* amorphous SiO2 bearing 2.1 trimethylsiloxy groups and 2.1 OH groups per nm², etch step (*O)3Si(OH) + HF(g) + HF(g) → (*O)2SiF(OH) + *OH + HF(g) (HF breaking the Si-O back bond, with a second HF as the proton's relay), initial coordination shell of the reacting Si: 4 O at 1.60, 1.61, 1.62 and 1.65 Å, scissile bond 1.60 Å, supercell area 1.45 nm²: transition-state theory on rev-vdW-DF2//r2SCAN+rVV10 (remark: r2SCAN+rVV10 missed its lab check on barriers; a higher saddle may lie on the way; one patch of a glass that a learned potential made; one site of one small amorphous model; the products lie above the transition state) log10 of the rate constant in s⁻¹ for reaction from the adsorbed state at 25 °C -11.3, log10 of the rate constant in s⁻¹ for reaction from the adsorbed state at 250 °C -1.8, log10 of the rate constant in s⁻¹ for reaction from the adsorbed state at 600 °C 3.2
* (0001) surface of β-Si3N4 with 6.0 NH2 nm⁻² and 6.0 NH nm⁻², etch step (*N)2(*NH)SiF + HF(g) + NH3(g) → (*N)(*NH)SiF2 + *NH + NH3(g) (HF breaking the Si-N back bond (to *N), with NH3 as the proton's relay), surface area of 1.50 nm² per cell: transition-state theory on ωB97M-V//r2SCAN+rVV10 with a CCSD(T) cluster correction (remark: r2SCAN+rVV10 missed its lab check on barriers; a higher saddle may lie on the way; the saddle covers only a later part of the step) log10 of the rate constant (s⁻¹) from the adsorbed state at 25 °C -8.5, log10 of the rate constant (s⁻¹) from the adsorbed state at 250 °C 0.6, log10 of the rate constant (s⁻¹) from the adsorbed state at 600 °C 5.4